Computed values

amorphous SiO2 with 4.1 OH/nm², band of the O-H stretch of weakly hydrogen-bonded OH bonded to Si (one mode per cell) at the reacting site after the step O-H* + SiHCl3 → O-SiHCl2* + HCl, supercell cross-section 1.5 nm²; DFT (PBEsol) (remark: not checked against measurements; one small patch, and a learned potential made the glass; the product may have lower forms; rough, from few k-points); in-plane IR intensity per cell (x + y): 1000 km/mol